Simulation summary

When CdHgZnTe3 (P3m1) is calculated with DFT-PBEsol (remark: doubtful: the gap is so narrow that the bands may be crossed or inverted), the theoretical VBM–CBM gap is 0.14 eV.